First-principles data

formula	symmetry	system	functional	remark	E_f [eV]
ordered Ga0.75Al0.25P0.25As0.75	R3m, #160	neutral P on the As site (next to 1 Al and 3 Ga), 32 atoms per supercell, pure elements as reference	PBEsol	-	-0.18
calcium magnesium silicide	Pnma, #62	neutral Mg on the Si site, 24 atoms per supercell, pure elements as reference	r2SCAN	doubtful: it includes the strain energy of another functional's geometry	2.69
CoOS	P3m1, #156	neutral S vacancy, 27 atoms per supercell, pure elements as reference	rev-vdW-DF2	-	0.84
face-centered cubic cobalt	-	neutral C interstitial, 27 atoms per supercell, pure elements as reference	PBEsol	-	0.41
indium phosphide	-	neutral P vacancy, in the indium-rich limit, using a cell of 32 atoms	PBE	-	2.18
HfO8Si3	C2/m, #12	neutral Si vacancy (site 2 of 2), 24 atoms per supercell, pure elements as reference	PBEsol	-	14.02
ZrP	Fm-3m	neutral P vacancy, 32-atom cell, P-rich	LDA	doubtful: it includes the strain energy of another functional's geometry	2.99
titanium nitride	-	neutral Ti vacancy, in the titanium-rich limit, using a cell of 32 atoms	MACE-MPA-0 (machine-learned potential)	-	3.58
2H graphite (carbon)	-	neutral C interstitial, 36 atoms per supercell, pure elements as reference	PBE	doubtful: it includes the strain energy of another functional's geometry	7.45
TiW	Cmmm, #65	neutral Ti vacancy, in the tungsten-rich limit, using a cell of 32 atoms	PBE	-	2.41
ordered BiSbTe2.5Se0.5	P1, #1	neutral Te vacancy (site 3 of 5), 30 atoms per supercell, pure elements as reference	PBEsol	doubtful: it includes the strain energy of another functional's geometry	1.69
As5GaIn5Sb	P3m1, #156	neutral In vacancy (site 1 of 5), 48 atoms per supercell, pure elements as reference	SevenNet-l3i5 (machine-learned potential)	-	1.54
laitakarite (Bi4Se3)	R-3m, #166	neutral Bi vacancy (next to 6 Se), in the selenium-rich limit, using a cell of 28 atoms	PBE+D3	doubtful: it includes the strain energy of another functional's geometry	1.05
SnSiGe2	Pmm2	neutral Si-on-Ge antisite (next to 2 Ge and 2 Si), 32-atom cell, from the pure elements	PBE	doubtful: it includes the strain energy of another functional's geometry	0.01
ordered Ge0.5Sn2.5N4	F-43m, #216	neutral N vacancy (next to 1 Ge and 3 Sn), 28 atoms per supercell, pure elements as reference	PBE	doubtful: it includes the strain energy of another functional's geometry	0.95
SSeZr	P3m1, #156	neutral S on the Se site (site 2 of 3), 36 atoms per supercell, pure elements as reference	PBE+D3(BJ)	-	-0.49
WRuN	P4/nmm	neutral N vacancy, 24-atom cell, from the pure elements	LDA	doubtful: it includes the strain energy of another functional's geometry	1.27
GaMg6Sb	Pmm2, #25	neutral Mg on the Sb site, 32 atoms per supercell, pure elements as reference	PBEsol	doubtful	0.58
AlAs2Ga2Sb	Imm2, #44	neutral Ga vacancy (next to 4 As), 30 atoms per supercell, pure elements as reference	LDA	doubtful	3.22
Ge2PbSi	P3m1, #156	neutral Ge vacancy (next to 4 Ge), 32 atoms per supercell, pure elements as reference	PBEsol	doubtful	1.92
Ga4Al3Sb7	R3m	neutral Sb vacancy (site 3 of 7), 42-atom cell, from the pure elements	PBEsol	-	3.04
Ge2SiN4	Cc	neutral N interstitial, 28-atom cell, from the pure elements	PBEsol	-	3.55
HfZrS2Te2	Pm	neutral Hf vacancy (site 2 of 2), 24-atom cell, from the pure elements	MACE-MPA-0 (machine-learned potential)	doubtful: it includes the strain energy of another functional's geometry	4.33
D019 GaTi3	-	neutral Ga vacancy, in the titanium-rich limit, using a cell of 24 atoms	PET-OMat-S (machine-learned potential)	-	2.14